Calculated properties

bare monoclinic HfO2(-111), recoil ejection of Hf from the surface, kick 50° from the outward normal at a random open azimuth to the Hf atom, which has 6 Hf-O bonds to the surface and lies 0.91 Å below the highest atom, 1.31 nm² cell at 0 K by r2SCAN molecular dynamics (remark: not checked against measurements; may be off, as the trajectory didn't conserve energy well; it probably has to squeeze past another atom; from the kinematics of one elastic head-on hit from behind, so not a sputtering threshold) -> minimum He ion energy to give the threshold recoil 430 eV, minimum Ne ion energy to give the threshold recoil 101 eV, minimum Ar ion energy to give the threshold recoil 61.8 eV, minimum Kr ion energy to give the threshold recoil 42.5 eV, minimum Xe ion energy to give the threshold recoil 37.8 eV, minimum electron energy to give the threshold recoil 1310 keV
amorphous oxide with a metal composition of In:Ga:Zn = 5:1:6, O atom (bonded to 2 In and 2 Zn; 3.25 Å from the defect) at an O vacancy (charge 0; the missing O was bonded to 1 In, 1 Ga and 2 Zn; nearest metals Ga at 1.4 Å, Zn at 1.6 Å, Zn at 1.7 Å, In at 2.7 Å and Zn at 3.3 Å) by HSE06 on r2SCAN geometries (remark: such values missed their lab check; a learned potential made the glass) -> quadrupole coupling C_Q of ¹⁷O 3.74 MHz
orthorhombic (Pca2_1) Hf₀.₅Zr₀.₅O₂(001) ferroelectric capacitor with O-terminated IrO₂(100) electrodes at zero bias, 8 cation planes thick, ordered alloy, rutile IrO2 strained to fit the film, abrupt single-domain model, polarization counted from cubic fluorite, with 1/2 O added for each outermost cation at its top interface, polarized toward the top interface by PBEsol on r2SCAN+rVV10 geometries (remark: the same calculation in HSE06 missed its lab check; an electrode reconstructed) -> electron barrier (interface that the polarization points away from) 3.20 eV, electron barrier (interface that the polarization points toward) 3.88 eV, hole barrier (interface that the polarization points away from) 0.89 eV, hole barrier (interface that the polarization points toward) 0.20 eV
gas-phase dissociative ionization e⁻ + Te(NMe2)(OH) → Te(OH) + NMe2⁺ (rearranged) + 2 e⁻ by CCSD(T)//ωB97X-D3(BJ) (remark: not checked against measurements) -> thermochemical threshold energy at 0 K 7.78 eV
beta-Ga₂O₃, S_O–C_O center, charge +1, spin 1/2, on the O site with 3 Ga at a mean 1.91 Å and the O site with 3 Ga at a mean 1.91 Å, about C1 symmetry, nucleus: Ga with 3 O at 1.80 to 1.82 Å and 1 S at 2.23 Å, 3.14 Å from the atom with the most spin by HSE06 (remark: this charge is never the stable one) -> quadrupole coupling eQVzz/h of ⁶⁹Ga 29.7 MHz, field-gradient asymmetry η 0.43, net spin on the atom (in its Voronoi cell) 0.009 electrons, net s spin on the atom (in its PAW sphere) 0.002 electrons, net p spin on the atom (in its PAW sphere) 0.004 electrons, net d spin on the atom (in its PAW sphere) 0.002 electrons
one H2O molecule on free-standing pristine hexagonal bilayer SiO2, at the transition state for passing through by r2SCAN+rVV10 -> widening of the opening (mean in-plane move of the nearest O atoms away from the guest) 0.01 Å, widening of the opening (mean in-plane move of the nearest Si atoms away from the guest) 0.01 Å
amorphous oxide with a metal composition of In:Ga:Zn = 2:1:3, In atom (with a share of the trapped electrons; neighbours O at 2.13, 2.29, 2.34, 2.56 and 2.57 Å; nearest metal Zn at 2.61 Å; 2.85 Å from the defect) at interstitial H (charge -1; as a hydroxyl; nearest metals Zn at 2.5 Å, Zn at 2.6 Å, Zn at 2.6 Å, Ga at 2.7 Å and In at 2.7 Å) by HSE06 on r2SCAN geometries (remark: such values missed their lab check, which had only other elements; a learned potential made the glass; it may ionize in a larger cell; metals trap two of the electrons, and in HSE06 such forms are almost never as stable as charge +1) -> quadrupole coupling C_Q of ¹¹⁵In -336 MHz, field-gradient asymmetry η 0.41
ordered Hf₀.₅Zr₀.₅O₂ (space group Pc), W_Hf–La_Zr center, polar orthorhombic phase, Hf and Zr in alternate (001) planes, charge -3, spin 1, about C1 symmetry, nucleus: O with 2 Zr at 2.00 to 2.10 Å and 1 W at 2.07 Å, 2.07 Å from the atom with the most spin by r2SCAN on HSE06 geometries (remark: the sign means little, as η is near 1) -> quadrupole coupling eQVzz/h of ¹⁷O 1.74 MHz
bixbyite In₂O₃, Mn_In defect, In site type: 6 × O at mean 2.19 Å, spin polarization 3 μB at q = +1 and 4 μB at q = 0, metastable minimum used for q = +1 by DD-r2SCAN (remark: the host also self-traps holes; such values missed their lab check) -> vertical emission energy if radiative (hole capture at charge 0) 0.62 eV, vertical photoionization energy (hole release from charge +1) 3.26 eV
clean anatase TiO₂(101), C atom (bonded to 3 H and C) of intact adsorbed acetic acid, surface coverage 0.86 nm⁻² by HSE06 ΔSCF on r2SCAN+rVV10 geometries (remark: not checked against measurements) -> core-level C 1s binding-energy shift (relative to C bonded to 3 H and C in gaseous AcOH) -0.37 eV
wurtzite AlN (space group P63mc), Ca on Al's site next to interstitial H, charge 0, Cs symmetry, local vibrational mode: the 3rd highest of 3, a bend or wag of H across its bond to N by PBEsol at r2SCAN's lattice -> harmonic wavenumber 975 cm-1
aqueous Si-O bond scission in Si(NH₂)(OH)₂-OSiH₃, a silicon oxynitride cluster, by 2 HF, associative route in 1 M pre-associated etchant with 3 extra explicit solvent waters by r2SCAN-D4/SMD//B3LYP-D4 (remark: this method missed its lab check) -> Gibbs energy of the reactant complex relative to the separated reactants (25 °C) -16.8 kJ/mol, Gibbs energy of the first transition state relative to the separated reactants (Si-F forms and 2 H transfers, 25 °C) 0.1 kJ/mol, Gibbs energy of the first intermediate relative to the separated reactants (adduct, 25 °C) -48.6 kJ/mol, Gibbs energy of the second transition state relative to the separated reactants (Si-F forms and 3 H transfers, 25 °C) -6.9 kJ/mol, Gibbs energy of the second intermediate relative to the separated reactants (adduct, 25 °C) -48.0 kJ/mol, Gibbs energy of the third transition state relative to the separated reactants (3 H transfers, 25 °C) -31.8 kJ/mol
a-Al₂O₃ with 7.2 F/nm², ligand transfer F* + Zn(C2H5)2 → C2H5* + ZnF(C2H5), which hands C2H5 to a top Al atom (originally bonded to 2 O and 2 F), simulation cell with a 1.11 nm² cross-section parallel to the surface by RPBE//r2SCAN+rVV10 (remark: not checked against measurements; one patch of a glass that a learned potential made; the surface is metastable, as it has a lower form) -> adsorption energy before reaction (negative if bound) 0.39 eV, reaction energy (from the separated reactants to the separated products) 0.70 eV, reaction energy (from the separated reactants to the adsorbed products, before desorption) 0.42 eV, desorption energy of the gaseous product 0.28 eV
cubic BN, Ni_B defect, M_tot = 2 μ_B at q = +1, M_tot = 3 μ_B at q = 0 by HISS (remark: such values missed their lab check) -> emission width at 0 K (electron capture at charge +1) 0.52 eV
reaction in water of the H₂PO₄⁻ anion with the silicon nitride model compound Si(OH)₂F-NHSiH₃ to break the Si–N bond, plus 3 explicit H2O, etchant conc. 1 M, proceeding associatively by ωB97M-V/C-PCM//B3LYP-D4 (remark: this method missed its lab check) -> Gibbs energy of the product complex relative to the separated reactants (25 °C) -33.2 kJ/mol
ZnO (space group P6₃mc), Cu interstitial at an a-type TED, Burgers vector 1/3⟨11-20⟩, line along [0001], glide plane (1-100), core structure: 8 ring, one defect per 10.4 Å of line by HSE06 on r2SCAN geometries (remark: the same calculation in r2SCAN missed its lab check in Si) -> binding energy to the dislocation (positive if they attract, charge +1) 1.81 eV
fourth transition state in the aqueous cleavage of the Si-N bond of Si(NHSiH3)F2-NHSiH3 (a cluster model of silicon nitride) by HF with HCl, 3 further explicit waters, etchant at 1 mol/L, its parts already together, associative path; at this point: H transfer by B3LYP-D4/C-PCM -> Si-N distance (bond to the leaving group) 1.963 Å, magnitude of the imaginary frequency 432 cm-1
germanium (100)-(2×1) whose dimers each hold one SH and one hydrogen, with all SH on the same side of the row, etch step (*Ge)2(*GeH)Ge(SH) + HF(g) + H2O(g) → (*Ge)2GeF(SH) + *GeH2 + H2O(g) (HF breaking the Ge-Ge dimer bond, with H2O as the proton's relay), site atom Ge initially bonded to S (2.26 Å) and three Ge (2.45, 2.46, 2.50 Å), 1.28 nm² supercell by r2SCAN+rVV10 -> lower bound on the transition state's imaginary frequency 107 cm-1
amorphous TiSi2O6, one Cl2 molecule by r2SCAN+rVV10 (remark: not checked against measurements; a learned potential made the glass; for the intact gas, which may also react with the glass; in some cells counted from a lower form of the glass) -> solution energy at the lowest site (from the free gas, negative if bound, median over 5 cells) -0.57 eV, solution energy at the lowest site with zero-point energy (from the free gas, negative if bound, median over 5 cells) -0.54 eV
Cu (space group Fm3̄m), cleavage along a (111) plane doped with Ag at Cu sites, 1 Ag per 2 primitive in-plane unit cells (planar density 9.04 × 10¹⁴ cm⁻²), electrically neutral cell, fracture plane between layers initially 2.06 Å apart by r2SCAN -> rigid separation energy (at a rigid opening of 0.25 Å) 0.229 J/m², rigid separation energy (at a rigid opening of 0.45 Å) 0.566 J/m², rigid separation energy (at a rigid opening of 0.65 Å) 0.916 J/m², rigid separation energy (at a rigid opening of 0.9 Å) 1.309 J/m², rigid separation energy (at a rigid opening of 1.4 Å) 1.880 J/m², rigid separation energy (at a rigid opening of 2.2 Å) 2.338 J/m²
interstitial P in the subsurface of Si-terminated IrSi(011), axis order b < a < c, 1.3 nm⁻² of P, most stable site (depth 2.15–4.3 Å) by rev-vdW-DF2 (remark: a whole plane shifted sideways, so it may depend on the slab's size) -> vibrational frequency of P in the fixed host (lowest of three modes) 345 cm⁻¹, vibrational frequency of P in the fixed host (middle of three modes) 375 cm⁻¹, vibrational frequency of P in the fixed host (highest of three modes) 464 cm⁻¹
dissociation of adsorbed CH₄ into adsorbed CH₃ and adsorbed H on the Si-terminated (111) surface of CoSi₂ precovered with 5.4 CH₃ per nm², 1.12 nm² of surface per periodic cell by rev-vdW-DF2 (remark: the surface itself rearranges) -> C-H distance in the transition state (breaking bond) 1.42 Å, magnitude of the transition state's imaginary frequency (rigid slab) 1286 cm-1, net Bader charge on the adsorbate in the transition state -0.31 e, zero-point correction to the forward barrier -0.11 eV
bixbyite Y₂O₃, Zr_Y–Si_Y center, charge -1, C1 symmetry, local vibrational mode: the 2nd highest of 2 found about its light atoms, mainly a stretch of O-Si by HSE06 at r2SCAN's lattice (remark: its lab check passed, but had no case like this) -> harmonic wavenumber 712 cm-1
amorphous ternary oxide containing gallium and zinc in a mole ratio of 1 to 5, Ga atom (neighbours O at 1.81, 1.82, 1.88 and 1.90 Å; nearest metal Zn at 2.83 Å; 3.18 Å from the defect) at an O vacancy (charge +1; the missing O was bonded to 1 Ga and 3 Zn; nearest metals Ga at 1.7 Å, Zn at 2.0 Å, Zn at 2.6 Å, Zn at 2.8 Å and Ga at 3.2 Å) by LAK on r2SCAN geometries (remark: a learned potential made the glass; this form is never the stable one in HSE06) -> net s spin on the atom (in its PAW sphere) -0.002 electrons, net p spin on the atom (in its PAW sphere) -0.002 electrons, net d spin on the atom (in its PAW sphere) 0.001 electrons
bare (110)-oriented molybdenum surface, C atom (bonded to H and 2 C, and to 2 Mo of the surface; C-C 1.52 Å, C-surface Mo 2.36 to 2.41 Å) of intact adsorbed CoCp2, surface coverage 0.89 nm⁻² by PBEsol ΔSCF on r2SCAN+rVV10 geometries (remark: not checked against measurements; partly dissociated, with a bond stretched by over 18%) -> core-level C 1s binding-energy shift (relative to C bonded to 4 H in gaseous CH4, after adding the adsorbate-free surface's work function) -1.51 eV
Si(110), with one H on each top Si atom, after replacing 2.4 H per nm² by I, removal of one surface atom as SiI2(g), 1.25 nm² cell by RPBE//r2SCAN+rVV10 (remark: not checked against measurements; an upper bound) -> removal energy (at the easiest site found, with any ligands taken from the surface) 3.91 eV
amorphous ternary oxide containing gallium and zinc in a mole ratio of 1 to 2, sample 4, generated by quenching, no defect introduced by HSE06 ΔSCF on r2SCAN geometries (remark: such values missed their lab check; a learned potential made the glass) -> change in the mean binding-energy difference O 1s less Ga 2p (relative to crystalline β-Ga2O3) -0.04 eV, change in the mean binding-energy difference O 1s less Zn 2p (relative to crystalline ZnO) -0.27 eV
B-Nb2O5 (space group C2/c), Rh on Nb's site by DD-RSH-CAM -> distance from the Rh atom to its nearest neighbour, O (charge +2) 1.75 Å, displacement of the Rh atom from the lattice site (charge +2) 0.28 Å, distance from the Rh atom to its nearest neighbour, O (charge +1) 1.74 Å, displacement of the Rh atom from the lattice site (charge +1) 0.26 Å, distance from the Rh atom to its nearest neighbour, O (charge 0) 1.74 Å, displacement of the Rh atom from the lattice site (charge 0) 0.22 Å
Ru (space group P6₃/mmc), suspended (112̄0)-oriented film, 0.68 nm in thickness,, 5 atomic layers thick, top surface covered by an ordered nitrogen overlayer at 5 atoms nm⁻², T = 300 K, current ∥ [11̄00] by PBEsol on rescaled r2SCAN geometries (remark: not checked against measurements; functionals differ widely on its moments) -> ballistic conductance per width (Fermi level shifted by -0.2 eV) 6.31 G₀/nm, ballistic conductance per width (Fermi level shifted by -0.1 eV) 5.45 G₀/nm, ballistic conductance per width (Fermi level shifted by +0.1 eV) 7.36 G₀/nm, ballistic conductance per width (Fermi level shifted by +0.2 eV) 6.59 G₀/nm
ZnSe (space group F4̄3m), shear plane (111), shear direction [11̄0], remaining stresses zero by PBEsol (remark: the same calculation in r2SCAN missed its lab check) -> ideal shear strength (first peak of the true stress) 4.65 GPa
CH₃CH₂C(O)CHCCCH adsorbate on Ir(100) by optB88-vdW//rev-vdW-DF2 (remark: the same calculation in rev-vdW-DF2 missed its lab check) -> formation energy (against CH4(g), H2O(g) and H2(g)) 6.10 eV
AlCo (space group Pm3̄m), under uniaxial tension along [211], all other stress components relaxed by RPBE -> true tensile stress (at 1% tensile strain) 2.58 GPa, true tensile stress (at 2.5% tensile strain) 5.97 GPa, true tensile stress (at 5% tensile strain) 10.6 GPa, true tensile stress (at 7.5% tensile strain) 14.2 GPa, true tensile stress (at 10% tensile strain) 17.1 GPa, true tensile stress (at 12.5% tensile strain) 19.1 GPa